Calculated properties

We ran HSE06 on Cd5S3Se2 (I-4m2) (-1% uniaxial strain along [001]) (remark: without LO-TO splitting) and found that its top optical phonon is 281 cm⁻¹.
When CdKNaS2Se2Si (P1) is calculated with PBEsol, the static permittivity is 12.4.
When Ga4SiO4 (I-4) is calculated with PBEsol, the elastic Debye temperature is 372.0 K.
We ran r²SCAN on intermetallic Al2ScZn (F-43m) (constrained to the Mg2ScZn lattice) and found that its Drude plasma energy (mean over directions) is 6.745 eV and its resistivity times mean free path, ρλ (mean over directions) is 8.199 10⁻¹⁶ Ω m².